Computed values

Crystal  System  Functional  Remark  Most stable defect charge state with the Fermi energy at the amorphous InGaZnO₄ valence-band edge [e]  Stable charge state with the Fermi level at the conduction band minimum of a-InGaZnO₄ [e]
interstitial O near the a-Al₂O₃/a-InGaZnO₄ interface  6.0 Å into the amorphous InGaZnO4 from interface 2, bonded to 2 O at charge +2, bonded to 1 Ga + 3 In + 1 Zn at charge -2  HSE06  one site in one model; shallow levels aren't counted; includes a wider rearrangement of the stack; the defect moves or rebonds away from this site  2  -2
N on O's site with added H near the interface of amorphous SiO2 on amorphous InGaZnO4 (model 2)  3.5 Å into the amorphous InGaZnO4 from interface 2  HISS  one site in one model; shallow levels aren't counted; the passivant doesn't stay bonded at the defect; includes a wider rearrangement of the stack; a more oxidized form may be more stable; a charge that is stable in HSE06 wasn't tried in r2SCAN; its depth differs with its charge  6  0.00